alpha-LiBi, (110) face, slab thickness = 9.4 Å; AM05; work function φ: 3.49 eV
SbVTeSe3, atomically thin sheet; DFT (PBEsol) (remark: doubtful); work function φ: 5.08 eV
WS2, Cl(S) defect in a sheet, 1/24 substitution; DFT (PBE) (remark: doubtful); work function φ: 3.97 eV
tetragonal TiHfCN (P4/mmm), (110) face, slab thickness = 8.9 Å; DFT (PBE); work function φ: 3.18 eV
FeCoNi, (001)-oriented film, roughly 12 angstroms thick, using the ordered phase's crystallographic axes, outermost iron atoms replaced by palladium; BLYP; work function φ: 4.67 eV
H2CdO2, P(O) defect in a sheet, doped with 7.14% phosphorus; DFT-LDA (remark: doubtful); work function φ: 3.40 eV
LaAu2, (110)-oriented film, t ≈ 8 Å, outermost Au atoms replaced with Zn; r2SCAN meta-GGA; work function φ: 3.22 eV
orthorhombic NbSn2 (Fddd), (010) face, slab thickness = 7.4 Å; DFT-LDA; work function φ: 4.16 eV